Relaxed structures from a DFT study of Cu on In's site at the P core of the 90° Shockley partial in InP (F-43m)

They can include metastable forms and reference structures, such as a clean host or a free molecule. Learned potentials proposed many of the starting structures, and made any amorphous part.

The defect in the dipole's cell (CuIn287P288, charge -2), relaxed in r2SCAN:
576
Lattice="20.4103 -20.5032 0.021 22.9027 20.5032 -0.0398 0 0 16.707" pbc="T T T"
P 11.416 -10.676 0.022
P 21.14 -7.264 0.004
P 28.314 -7.259 0.002
In 8.95 -6.371 0.017
In 23.551 -6.398 0.001
In 30.716 -6.404 0.022
P 8.849 -3.814 0.015
P 23.702 -3.838 -0.003
P 30.811 -3.848 0.006
In 3.956 -2.981 0.007
In 18.934 -2.988 -0.001
P 19.37 -0.454 -0.007
In 1.095 0.423 0.003
In 8.182 0.403 0.035
P 36.867 2.933 -0.019
P 22.078 2.988 -0.009
In 31.935 3.72 0.031
In 17.38 3.9 -0.003
In 24.501 3.859 -0.012
P 31.888 6.329 0.034
P 17.442 6.443 0.006
P 24.605 6.417 -0.005
In 34.302 7.233 -0.017
In 19.834 7.284 -0.003
In 27.031 7.257 -0.001
P 12.647 9.791 -0.012
P 19.839 9.834 0.004
P 27.055 9.822 -0.005
In 15.039 10.638 0.034
In 22.235 10.694 -0.008
In 29.477 10.676 0.008
P 29.439 13.243 -0.014
P 22.178 13.25 -0.015
In 17.376 14.05 -0.008
In 24.582 14.103 -0.02
P 3.525 -0.443 0.068
P 14.997 13.179 0.088
In 14.548 0.591 0.198
In 33.208 -2.964 0.253
P 33.944 -0.497 0.701
In 12.056 0.593 1.463
P 35.968 -0.615 1.707
P 12.754 -3.721 1.929
In 12.672 -6.302 2.03
P 30.057 -0.493 2.006
In 25.408 0.441 1.988
In 40.811 0.439 2.021
P 11.426 3.037 2.013
In 6.752 3.895 2.032
In 13.788 3.941 2.048
In 9.064 7.284 2.03
In 23.209 17.512 2.047
P 22.82 20.057 2.043
P 17.613 -17.51 2.084
In 20.02 -16.656 2.093
P 19.908 -14.098 2.092
P 27.082 -14.061 2.067
In 15.018 -13.279 2.095
In 22.313 -13.245 2.091
P 15.034 -10.693 2.094
P 22.285 -10.686 2.089
P 29.449 -10.679 2.078
In 31.86 -9.888 2.088
In 10.215 -9.772 2.114
In 17.459 -9.83 2.095
In 24.685 -9.821 2.089
P 31.845 -7.355 2.093
P 17.518 -7.261 2.1
P 24.725 -7.267 2.087
P 10.231 -7.181 2.103
In 19.945 -6.407 2.094
In 27.127 -6.417 2.084
P 27.237 -3.862 2.075
P 5.219 -3.819 2.107
P 20.104 -3.846 2.099
In 36.492 -3.11 2.088
In 22.532 -2.968 2.081
In 29.638 -3.027 2.082
In 7.642 -2.917 2.142
In 15.282 -2.93 2.06
P 15.91 -0.443 2.119
P 22.958 -0.428 2.061
In 4.776 0.428 2.132
In 18.285 0.423 2.11
P 4.389 2.976 2.071
P 18.511 2.981 2.085
P 25.72 2.99 2.064
In 35.525 3.694 2.063
In 28.188 3.811 2.061
In 20.906 3.852 2.085
P 35.503 6.307 2.065
P 21.008 6.41 2.087
P 28.25 6.384 2.082
P 13.841 6.475 2.083
In 30.692 7.216 2.121
In 16.245 7.267 2.095
In 23.411 7.277 2.086
P 16.242 9.81 2.117
P 23.436 9.837 2.083
P 30.708 9.808 2.096
In 18.631 10.671 2.093
In 25.849 10.693 2.082
P 18.574 13.22 2.089
P 25.809 13.256 2.072
In 20.959 14.091 2.074
In 28.226 14.123 2.077
P 20.824 16.645 2.052
In 34.22 -6.499 2.214
P 33.03 2.866 2.238
P 7.233 -0.378 2.254
P 34.141 -3.97 2.381
In 32.425 0.346 2.565
P 12.32 -0.421 3.856
In 37.037 0.41 3.944
In 28.854 0.427 4.037
In 11.644 -2.887 4.089
P 26.459 -0.438 4.134
P 39.542 -0.435 4.053
In 1.117 0.429 4.147
P 14.925 2.972 4.122
P 36.837 2.962 4.143
P 7.874 3.104 4.143
In 39.27 3.824 4.126
In 10.265 3.939 4.112
P 10.256 6.48 4.12
P 24.429 16.648 4.14
In 19.619 17.531 4.127
P 21.222 -17.521 4.18
In 23.621 -16.664 4.184
P 16.27 -14.113 4.179
P 23.504 -14.108 4.18
In 18.687 -13.255 4.179
In 25.898 -13.252 4.173
P 11.42 -10.687 4.196
P 18.675 -10.692 4.178
P 25.854 -10.7 4.176
In 28.252 -9.868 4.17
In 13.831 -9.775 4.172
In 21.088 -9.835 4.177
P 21.143 -7.275 4.176
P 28.251 -7.329 4.176
P 13.861 -7.187 4.153
In 30.664 -6.58 4.187
In 16.311 -6.369 4.184
In 23.549 -6.402 4.173
In 9.029 -6.242 4.195
P 30.641 -4.062 4.166
P 37.685 -3.897 4.192
P 16.435 -3.804 4.191
P 23.695 -3.847 4.168
P 9.064 -3.633 4.2
In 3.93 -2.992 4.184
In 18.904 -2.967 4.18
In 26.106 -2.983 4.161
P 3.528 -0.449 4.174
P 19.37 -0.435 4.237
In 14.718 0.399 4.195
In 21.804 0.434 4.179
P 29.363 2.949 4.186
P 22.094 2.987 4.168
In 17.314 3.831 4.165
In 24.518 3.851 4.156
P 31.882 6.337 4.243
P 17.409 6.39 4.182
P 24.621 6.416 4.167
In 34.31 7.222 4.159
In 12.653 7.293 4.17
In 19.805 7.252 4.174
In 27.046 7.271 4.166
P 12.639 9.83 4.175
P 19.825 9.807 4.176
P 27.082 9.845 4.166
In 15.046 10.629 4.21
In 22.221 10.678 4.171
In 29.507 10.722 4.174
P 22.168 13.235 4.162
P 29.508 13.308 4.159
In 17.383 14.056 4.184
In 24.57 14.092 4.157
In 31.87 3.746 4.319
P 15.015 13.165 4.258
In 8.356 0.585 4.383
In 32.932 -3.11 4.48
P 32.258 -0.629 5.112
In 10.843 0.587 5.651
P 30.185 -0.63 5.956
P 36.122 -0.497 6.131
In 40.798 0.428 6.14
In 29.595 -3.121 6.245
P 11.431 3.036 6.176
In 13.822 3.858 6.224
P 13.834 6.414 6.24
In 9.065 7.277 6.222
P 25.799 13.24 6.243
In 20.962 14.097 6.247
In 28.215 14.1 6.241
P 20.821 16.654 6.221
In 23.209 17.522 6.225
P 22.837 20.072 6.192
P 17.592 -17.52 6.261
In 20.007 -16.668 6.267
P 19.898 -14.107 6.271
P 27.08 -14.067 6.276
In 22.305 -13.255 6.269
In 15.064 -13.235 6.269
P 15.05 -10.662 6.258
P 22.276 -10.695 6.269
P 29.449 -10.681 6.262
In 31.853 -9.87 6.29
In 10.219 -9.776 6.283
In 17.476 -9.82 6.265
In 24.676 -9.83 6.261
P 17.531 -7.259 6.258
P 24.709 -7.276 6.265
P 31.843 -7.334 6.302
P 10.231 -7.185 6.28
In 19.956 -6.406 6.263
In 27.114 -6.446 6.267
In 12.671 -6.305 6.265
P 20.112 -3.85 6.257
P 27.196 -3.895 6.265
P 5.197 -3.848 6.263
P 12.742 -3.718 6.271
In 22.538 -2.977 6.26
In 36.496 -3.043 6.272
In 7.608 -2.924 6.265
In 15.25 -2.915 6.302
P 6.986 -0.435 6.315
P 22.965 -0.439 6.266
In 4.614 0.421 6.297
In 18.127 0.43 6.31
In 25.379 0.455 6.253
P 4.378 2.981 6.258
P 18.488 2.976 6.257
P 25.699 3.002 6.258
In 20.897 3.839 6.251
In 28.146 3.846 6.252
In 35.633 3.826 6.279
In 6.752 3.885 6.258
P 21.002 6.401 6.26
P 28.238 6.41 6.267
P 35.552 6.394 6.256
In 16.229 7.252 6.271
In 23.409 7.264 6.253
In 30.675 7.251 6.309
P 16.236 9.8 6.297
P 23.433 9.825 6.256
P 30.703 9.831 6.272
In 18.63 10.654 6.265
In 25.846 10.678 6.253
P 18.584 13.203 6.263
In 34.235 -6.517 6.37
P 15.663 -0.378 6.418
P 33.215 2.927 6.439
P 34.179 -3.98 6.49
In 33.834 0.442 6.833
P 10.572 -0.437 8.029
In 29.168 0.424 8.217
In 37.345 0.397 8.178
In 25.891 -13.203 8.348
In 28.278 -9.817 8.348
P 13.894 -7.235 8.329
P 16.488 -3.845 8.347
In 26.115 -2.957 8.349
In 11.268 -2.907 8.261
P 19.371 -0.453 8.347
P 39.739 -0.454 8.28
P 26.662 -0.433 8.27
In 21.778 0.439 8.333
P 7.932 2.98 8.324
P 22.078 2.989 8.345
P 29.402 2.971 8.32
P 15.003 3.105 8.336
In 39.28 3.842 8.329
In 10.292 3.893 8.276
In 17.379 3.901 8.349
In 24.501 3.861 8.346
P 10.254 6.44 8.303
P 24.603 6.418 8.35
In 12.655 7.252 8.328
P 12.646 9.792 8.342
P 27.054 9.823 8.349
In 22.235 10.694 8.344
P 29.439 13.242 8.339
P 22.177 13.251 8.337
In 24.581 14.103 8.332
P 24.448 16.66 8.314
In 19.625 17.493 8.322
P 21.211 -17.523 8.358
In 23.607 -16.662 8.362
P 16.275 -14.097 8.364
P 23.508 -14.101 8.358
In 18.692 -13.245 8.363
P 11.416 -10.676 8.378
P 18.673 -10.681 8.359
P 25.873 -10.654 8.351
In 13.841 -9.808 8.355
In 21.088 -9.826 8.358
P 21.14 -7.265 8.358
P 28.305 -7.265 8.357
In 8.95 -6.371 8.371
In 16.335 -6.4 8.352
In 23.551 -6.398 8.356
In 30.707 -6.421 8.382
P 30.783 -3.861 8.372
P 37.681 -3.927 8.353
P 8.849 -3.814 8.368
P 23.702 -3.838 8.352
In 3.956 -2.981 8.359
In 18.935 -2.988 8.352
P 3.524 -0.443 8.42
In 1.094 0.423 8.356
In 8.181 0.403 8.388
P 36.87 2.933 8.353
P 31.886 6.347 8.398
P 17.441 6.445 8.358
In 34.309 7.236 8.356
In 19.834 7.284 8.35
In 27.029 7.259 8.359
P 19.838 9.835 8.357
In 15.039 10.637 8.388
In 29.477 10.675 8.364
P 14.998 13.181 8.447
In 17.384 14.033 8.35
In 31.888 3.758 8.495
In 14.547 0.592 8.55
In 33.19 -3.073 8.658
P 33.919 -0.604 9.279
In 12.056 0.593 9.816
P 35.997 -0.622 10.108
P 12.754 -3.721 10.282
P 17.613 -17.51 10.45
P 19.908 -14.098 10.448
P 27.081 -14.061 10.421
In 22.313 -13.245 10.446
P 15.034 -10.694 10.449
P 22.285 -10.687 10.443
P 29.449 -10.679 10.432
In 31.859 -9.89 10.445
In 24.685 -9.821 10.444
P 24.725 -7.267 10.442
In 19.945 -6.407 10.448
In 27.127 -6.417 10.443
In 12.672 -6.302 10.385
P 27.238 -3.863 10.434
In 22.532 -2.968 10.437
In 15.282 -2.93 10.413
P 30.093 -0.5 10.382
P 22.958 -0.428 10.415
In 25.407 0.443 10.352
In 40.825 0.441 10.404
P 4.389 2.975 10.424
P 11.425 3.037 10.367
P 18.51 2.982 10.438
P 25.721 2.992 10.42
In 28.189 3.812 10.445
In 6.752 3.895 10.385
In 13.788 3.941 10.401
In 20.905 3.853 10.439
P 35.505 6.303 10.431
P 21.007 6.411 10.441
P 28.249 6.385 10.439
P 13.84 6.474 10.436
In 9.064 7.283 10.384
In 16.246 7.266 10.448
In 23.41 7.278 10.441
P 23.435 9.838 10.437
In 18.632 10.669 10.449
In 25.848 10.694 10.437
P 25.808 13.257 10.425
In 20.962 14.088 10.43
In 28.225 14.123 10.43
P 20.829 16.641 10.412
In 23.214 17.51 10.403
P 22.829 20.056 10.4
In 20.02 -16.655 10.451
In 15.019 -13.28 10.458
In 10.215 -9.772 10.473
In 17.459 -9.831 10.451
P 31.845 -7.356 10.451
P 17.518 -7.261 10.454
P 10.23 -7.181 10.457
P 5.218 -3.818 10.459
P 20.104 -3.846 10.452
In 36.498 -3.134 10.462
In 29.639 -3.028 10.469
In 7.642 -2.917 10.495
P 15.91 -0.443 10.472
In 4.776 0.428 10.484
In 18.284 0.424 10.463
In 35.53 3.69 10.456
In 30.691 7.218 10.5
P 16.243 9.809 10.47
P 30.707 9.809 10.452
P 18.576 13.218 10.451
In 34.222 -6.511 10.585
P 7.232 -0.378 10.606
P 33.036 2.864 10.631
P 34.149 -3.984 10.79
In 32.404 0.371 11.149
P 12.32 -0.42 12.209
In 11.644 -2.887 12.442
P 39.545 -0.441 12.417
In 28.864 0.424 12.412
In 37.024 0.387 12.437
P 21.224 -17.521 12.535
In 23.621 -16.663 12.538
P 16.268 -14.116 12.538
P 23.505 -14.108 12.534
In 18.684 -13.257 12.535
In 25.9 -13.25 12.527
P 18.674 -10.693 12.533
P 25.857 -10.698 12.529
In 28.254 -9.863 12.525
In 13.83 -9.777 12.529
In 21.087 -9.835 12.532
P 21.142 -7.275 12.53
P 28.259 -7.324 12.531
P 13.861 -7.188 12.506
In 30.672 -6.564 12.547
In 16.311 -6.37 12.538
In 23.549 -6.402 12.528
In 9.029 -6.241 12.548
P 30.674 -4.05 12.53
P 16.434 -3.804 12.545
P 23.694 -3.847 12.523
In 3.931 -2.993 12.538
In 18.903 -2.967 12.534
In 26.105 -2.983 12.52
P 3.532 -0.449 12.528
P 26.465 -0.439 12.488
In 1.123 0.429 12.506
In 14.718 0.399 12.548
In 21.802 0.435 12.533
P 29.39 2.945 12.543
P 36.833 2.949 12.524
P 14.924 2.971 12.475
P 22.093 2.987 12.521
P 7.874 3.104 12.496
In 17.314 3.831 12.518
In 39.254 3.819 12.492
In 10.265 3.938 12.466
In 24.517 3.851 12.512
P 17.408 6.389 12.535
P 24.621 6.417 12.52
P 10.256 6.479 12.474
In 34.305 7.217 12.532
In 12.653 7.291 12.524
In 19.804 7.251 12.528
In 27.046 7.272 12.525
P 12.64 9.827 12.53
P 19.825 9.806 12.532
P 27.081 9.845 12.52
In 22.221 10.678 12.526
In 29.506 10.725 12.53
P 22.169 13.234 12.518
P 29.508 13.311 12.512
In 17.381 14.063 12.546
In 24.57 14.092 12.511
P 24.431 16.647 12.496
In 19.621 17.53 12.489
P 11.42 -10.689 12.55
P 37.688 -3.893 12.568
P 9.064 -3.632 12.553
P 19.368 -0.435 12.59
P 31.884 6.32 12.602
In 15.048 10.624 12.566
P 15.02 13.156 12.621
In 8.355 0.585 12.736
In 31.932 3.718 12.79
In 32.933 -2.999 12.877
P 32.387 -0.538 13.659
In 10.842 0.586 14.005
P 30.218 -0.629 14.306
P 35.901 -0.471 14.503
In 40.798 0.421 14.504
P 11.431 3.035 14.53
P 22.841 20.071 14.549
P 17.593 -17.523 14.617
In 20.004 -16.669 14.621
P 19.899 -14.108 14.625
P 27.081 -14.068 14.629
In 22.305 -13.254 14.623
In 15.043 -13.25 14.624
P 15.047 -10.672 14.611
P 22.278 -10.694 14.622
P 29.45 -10.681 14.616
In 31.853 -9.869 14.644
In 10.218 -9.775 14.636
In 17.47 -9.825 14.619
In 24.677 -9.829 14.615
P 17.529 -7.262 14.611
P 24.712 -7.276 14.619
P 10.23 -7.183 14.633
In 19.953 -6.408 14.617
In 27.117 -6.443 14.621
In 12.67 -6.304 14.618
P 20.109 -3.852 14.61
P 27.203 -3.894 14.618
P 5.198 -3.848 14.617
P 12.742 -3.718 14.624
In 29.601 -3.107 14.597
In 22.536 -2.977 14.614
In 36.479 -2.955 14.621
In 7.609 -2.924 14.619
P 22.963 -0.44 14.618
In 25.378 0.454 14.607
P 4.379 2.98 14.612
P 18.487 2.976 14.611
P 25.7 3.001 14.61
In 20.896 3.838 14.605
In 28.155 3.836 14.601
In 35.526 3.759 14.641
In 6.752 3.885 14.612
In 13.822 3.857 14.578
P 13.835 6.413 14.594
P 21.002 6.4 14.614
P 28.242 6.405 14.618
P 35.542 6.358 14.61
In 16.229 7.249 14.626
In 9.065 7.277 14.576
In 23.408 7.264 14.607
P 23.433 9.825 14.61
P 30.702 9.832 14.624
In 18.629 10.655 14.621
In 25.846 10.678 14.607
P 18.584 13.203 14.621
P 25.799 13.24 14.598
In 20.961 14.098 14.603
In 28.215 14.101 14.595
P 20.824 16.653 14.581
In 23.209 17.522 14.581
P 31.845 -7.337 14.655
In 34.232 -6.5 14.722
In 15.25 -2.915 14.656
P 6.987 -0.435 14.67
In 4.616 0.421 14.652
In 18.126 0.43 14.664
In 30.682 7.25 14.661
P 16.238 9.796 14.653
P 34.19 -3.98 14.836
P 15.663 -0.378 14.772
P 33.218 2.679 14.796
Cu 33.857 0.395 15.179
P 10.573 -0.437 16.383
In 37.276 0.388 16.447
In 29.181 0.421 16.513
In 11.269 -2.906 16.615
P 39.699 -0.451 16.622
P 26.663 -0.432 16.619
In 10.292 3.893 16.63
P 21.213 -17.523 16.711
In 23.608 -16.661 16.716
P 16.275 -14.097 16.714
P 23.509 -14.1 16.712
In 18.689 -13.245 16.714
In 25.892 -13.2 16.701
P 18.673 -10.68 16.712
P 25.876 -10.651 16.705
In 13.839 -9.809 16.705
In 21.087 -9.826 16.71
In 28.281 -9.811 16.701
P 13.894 -7.235 16.682
In 16.334 -6.4 16.704
P 37.668 -3.914 16.69
P 16.487 -3.845 16.7
In 26.114 -2.953 16.696
In 21.778 0.438 16.686
P 7.932 2.98 16.677
P 29.414 2.968 16.665
P 15.003 3.105 16.69
In 39.261 3.84 16.674
P 10.254 6.44 16.656
In 12.655 7.251 16.681
P 24.448 16.659 16.669
In 19.61 17.504 16.671
